Computed values

| crystal | space group | case | functional | result |
|---|---|---|---|---|
| CoFe2Ni | #65 | - | EAM (force field) | lowest optical phonon frequency at Γ (imaginary shown as negative) 85.95 1/cm |
| Li2FeNiO4 | I-4m2 | - | SevenNet-0 (machine-learned potential) | lowest optical phonon frequency at Γ (imaginary shown as negative) 127.2 1/cm |
| Sc2ZrSiO7 | #36 | - | rigid-ion Morse (force field) | lowest optical phonon frequency at Γ (imaginary shown as negative) -149.7 1/cm |
| AlBN2 | P3m1 | -3.6% biaxial strain in the (0001) plane, other dimensions held | GGA-PBE | lowest optical phonon frequency at Γ (imaginary shown as negative) 300.3 1/cm; mean electronic dielectric constant ε∞ 4.892 |
| PbWO5 | I4mm | - | CHGNet 0.3.0 (machine-learned potential) | lowest optical phonon frequency at Γ (imaginary shown as negative) -108.0 1/cm |
| Fe2CoPdNi4 | C2/m | - | EAM (force field) | lowest optical phonon frequency at Γ (imaginary shown as negative) 97.85 1/cm |
| fluorite-type CoSi2 | Fm-3m | -3% uniaxial strain along [111] | PW91 | lowest optical phonon frequency at Γ (imaginary shown as negative) 331.5 1/cm |
| NaCuSe | #129 | (110) plane strained biaxially by +2.4%, remaining dimensions unchanged | PET-MAD-S 1.6+D3(BJ) (machine-learned potential) | lowest optical phonon frequency at Γ (imaginary shown as negative) 60.34 1/cm |
| Y2PdZnSn4 | #123 | - | PET-OMat-S (machine-learned potential) | lowest optical phonon frequency at Γ (imaginary shown as negative) 43.06 1/cm |
| TiPb2O6 | #21 | - | SevenNet-l3i5 (machine-learned potential) | lowest optical phonon frequency at Γ (imaginary shown as negative) -42.14 1/cm |
| Ga7AlBi8 | #115 | - | GGA-PBEsol | lowest optical phonon frequency at Γ (imaginary shown as negative) 22.57 1/cm |
| germanium telluride | - | nanosheet, in-plane εxx = εyy = +1% | GGA-PBEsol | lowest optical phonon frequency at Γ (imaginary shown as negative) 55.57 1/cm |
| TaNbP2 | #44 | - | MACE-MPA-0 (machine-learned potential) | lowest optical phonon frequency at Γ (imaginary shown as negative) 122.3 1/cm |
| Li2AuP | #194 | - | r²SCAN | lowest optical phonon frequency at Γ (imaginary shown as negative) 34.85 1/cm |
| ideal beta-cristobalite silica | - | -0.5% (111) biaxial strain | Tersoff (force field) | lowest optical phonon frequency at Γ (imaginary shown as negative) -271.4 1/cm |
| In3GaSb2P2 | #35 | at 3 GPa | PET-OMAD-S (machine-learned potential) | lowest optical phonon frequency at Γ (imaginary shown as negative) 20.50 1/cm |